| Compound | Space group | Method | Remark | Magnetic moment [Bohr magnetons per atom] |
|---|---|---|---|---|
| Lu₂Mg₅O₈ | I4/mmm, tetragonal | r2SCAN meta-GGA | - | 0.00 |
| KCu₂AsSe₄ | I4̄2m, tetragonal | r2SCAN+rVV10 | - | 0.00 |
| BaBON | R3c, rhombohedral | HSE06 hybrid DFT | - | 0.00 |
| Mn₂Pd₅Al | Pbam, orthorhombic | r2SCAN meta-GGA | - | 1.17 |
| Ca4SnTe5 | P21/m | r2SCAN meta-GGA | - | 0.00 |
| Sr3Bi4O9 | P3 | r2SCAN+rVV10 | - | 0.00 |
| MgSn₂S₃ | Pnma, orthorhombic | HSE06 hybrid DFT | - | 0.00 |
| 9R-SiC | - | HSE06 hybrid DFT | - | 0.00 |
| K2ZnCoO4 | Pc | r2SCAN meta-GGA | - | 0.00 |
| Mg10(CN2)9BrCl | P-3m1 | r2SCAN+rVV10 | - | 0.00 |
| YHf₂VO₈ | I4̄2m, tetragonal | r2SCAN meta-GGA | - | 0.00 |
| HfTi₄Ni₁₅ | P4/m, tetragonal | BEEF-vdW | - | 0.00 |
| GaTa₄Se₉ | P3m1, trigonal | r2SCAN+rVV10 | - | 0.00 |
| NaScTe₂ | R3̄m, rhombohedral | r2SCAN+rVV10 | - | 0.00 |
| CuMgBe₂AlO₅ | R3m, rhombohedral | r2SCAN meta-GGA | - | 0.00 |
| MgBe3O4 | I-42m | r2SCAN meta-GGA | - | 0.00 |
| GaN | P42/mnm | HSE06 hybrid DFT | - | 0.00 |
| Sc₆Ti₂₁C₂₆ | Fm3̄m, cubic | DFT (PBEsol) | the magnetic order is undecided | 0.02 |
| Ba4CaGa2Sb | I4/mcm | r2SCAN meta-GGA | - | 0.12 |
| CaMgSi | Pnma, orthorhombic | DFT (PBEsol) | - | 0.00 |
| Hf₃TaC₄ | Pm3̄m, cubic | r2SCAN meta-GGA | - | 0.00 |
| Y₆Mg₂₃H | Fm3̄m, cubic | r2SCAN meta-GGA | - | 0.00 |
| MnAlSi | Fdd2 | r2SCAN meta-GGA | - | 0.00 |
| K₄Nb₄B₇AsO₂₄ | P1, triclinic | r2SCAN meta-GGA | - | 0.00 |
| Ag₂WSe₄ | I4̄2m, tetragonal | r2SCANh | - | 0.00 |
| CsPt₃Ga₄ | P4/mmm, tetragonal | r2SCAN+rVV10 | - | 0.00 |
| PbMo₂O₅(SeO₃)₂ | P1̄, triclinic | r2SCAN+rVV10 | - | 0.00 |
| Mg₆SbPN₂ | Fm3̄m, cubic | r2SCAN meta-GGA | - | 0.00 |
| SrAgAsO4 | Cmcm | r2SCAN meta-GGA | - | 0.00 |
| Cs₂PtZnBi₂ | P4̄m2, tetragonal | r2SCAN+rVV10 | - | 0.00 |
| InTiMo₂O₆ | Amm2, orthorhombic | r2SCAN meta-GGA | - | 0.00 |
| KCa₄Y₃ZrSb₃Se₄Cl | P4/nmm, tetragonal | DFT-LDA | - | 0.00 |